Calculated properties

Task: estimate the r2SCAN meta-GGA result for KCdP3 (P212121).
Answer: net magnetic moment μ 0.00 Bohr magnetons per atom